Simulation summary

Within PBEsol on HSE06 geometries, a vanadium-on-boron substitution in cubic boron nitride (charge 0, spin 1, about Td symmetry, nucleus: B with 4 N at 1.56 to 1.57 Å, 4.42 Å from the atom with the most spin, mean of 12 alike) is found to have an isotropic ¹¹B hyperfine coupling a of 0.00 MHz, an axial ¹¹B hyperfine coupling b (A∥ = a + 2b) of 0.27 MHz, a quadrupole coupling eQVzz/h of ¹¹B of 0.02 MHz and a net spin on the atom (in its Voronoi cell) of 0.000 electrons.